{"formula": "diamond-cubic Ge", "sg": "Fd-3m", "case": "Al on Ge's site next to C on Ge's site, in its lowest form at each charge", "xc": "r²SCAN", "principal value of the isotropic elastic dipole tensor, P, for q = -1 and E_F = E_VBM (positive = expansive) [eV]": -11.8}
{"formula": "cubic BAs", "sg": "F-43m", "case": "Mn on B's site, in its lowest form at each charge", "xc": "r²SCAN", "remark": "not checked against measurements", "principal value of the isotropic elastic dipole tensor, P, for q = -1 and E_F = E_VBM (positive = expansive) [eV]": 15.1}
{"formula": "cubic TaC", "case": "iron at the tantalum position (Fe_Ta)", "xc": "RPBE", "remark": "not checked against measurements", "elastic dipole P, with P_ij = P δ_ij (positive for expansion of the host) [eV]": -3.7}
{"formula": "zinc-blende GaAs", "sg": "F-43m", "case": "interstitial Ag, in the lowest form on its migration path", "xc": "r²SCAN", "remark": "a rival form or path lies close; this method missed its lab check", "principal value of the isotropic elastic dipole tensor, P, for q = +1 and E_F = E_VBM (positive = expansive) [eV]": 8.3}
{"formula": "fluorite CaF2", "case": "silver interstitial (Ag_i), in the lowest-energy configuration along its migration path", "xc": "r²SCAN", "remark": "depends on the cell's size; not checked against measurements", "principal value of the isotropic elastic dipole tensor, P, for q = +1 and E_F = E_VBM (positive = expansive) [eV]": 9.4}